First-principles data

formula  space group  functional  result
Nb3V2N5  Cm  r2SCAN meta-GGA  mean V–neighbor distance (6 nearest neighbors) 2.155 Å
TaNbVGe2  Pmc21  r2SCAN meta-GGA  mean V–neighbor distance (6 nearest neighbors) 2.604 Å
HfVZrCrN4  Pmm2  r2SCAN meta-GGA  mean V–neighbor distance (6 nearest neighbors) 2.190 Å
VCrGe2O8  Imm2  r2SCAN meta-GGA  mean V–neighbor distance (6 nearest neighbors) 1.895 Å
Ta4VS8  Cm  r2SCAN meta-GGA  mean V–neighbor distance (6 nearest neighbors) 2.474 Å; mean Ta–neighbor distance (6 nearest neighbors) 2.508 Å
Ta3V3N10  Amm2  r2SCAN meta-GGA  mean V–neighbor distance (6 nearest neighbors) 2.009 Å
HfVSe3Te  Pm  r2SCAN+D3(BJ)  mean V–neighbor distance (6 nearest neighbors) 2.600 Å
TaTiVSnS8  P2/m  r2SCAN+D3(BJ)  mean V–neighbor distance (6 nearest neighbors) 2.442 Å; mean Ti–neighbor distance (6 nearest neighbors) 2.436 Å
high-pressure delta-divanadium pentoxide  -  r2SCAN meta-GGA  mean V–neighbor distance (6 nearest neighbors) 1.907 Å
UV2O6  C2/m  DFT (PBEsol)  mean V–neighbor distance (6 nearest neighbors) 1.939 Å